{"formula": "ScHTeSe", "sg": "Cmc21", "xc": "rev-vdW-DF2", "volume [Å³ per atom]": 24}
{"formula": "Y3NiZn2Al3", "sg": "P-62m", "xc": "MACE-MPA-0 (machine-learned potential)", "volume [Å³ per atom]": 20}
{"formula": "ordered Hf0.5Zr0.5B2", "sg": "P6/mmm", "xc": "DFT (PBEsol)", "volume [Å³ per atom]": 10}
{"formula": "4H-GeC", "sg": "P63mc", "case": "-4.5% uniaxial strain along [0001]", "xc": "DFT (PBEsol)", "volume [Å³ per atom]": 11}
{"formula": "ScAlBr6", "sg": "Fm-3m", "xc": "PET-MAD-S 1.6+D3(BJ) (machine-learned potential)", "volume [Å³ per atom]": 34}
{"formula": "SrCaFeGeO6", "sg": "F-43m", "xc": "DFT (PBEsol)", "volume [Å³ per atom]": 11}
{"formula": "TiVRh", "sg": "P2/c", "xc": "HSE06 hybrid DFT", "volume [Å³ per atom]": 14}
{"formula": "TaMnGa", "sg": "I4mm", "xc": "DFT (PBEsol)", "volume [Å³ per atom]": 14}
{"formula": "Rh3Zn2", "sg": "R-3m", "xc": "DFT (PBEsol)", "volume [Å³ per atom]": 14}
{"formula": "MnNiTe", "sg": "R3m", "xc": "DFT (PBEsol)", "volume [Å³ per atom]": 17}
{"formula": "Mg2PdAl", "sg": "P4/mmm", "xc": "LAK", "volume [Å³ per atom]": 17}
{"formula": "Y3PdCd2", "sg": "P-3m1", "xc": "DFT (PBEsol)", "volume [Å³ per atom]": 23}